* 2H-SnS2 (space group No. 164), Se_Sn center, 1 out of 9: DD-r2SCANH calculated max. energy gap near EF 2.451 eV, calculated E_gap (HOMO-LUMO) 2.451 eV [observed: undoped SnS2 (2H, P-3m1): band gap = 2.2 eV (indirect)]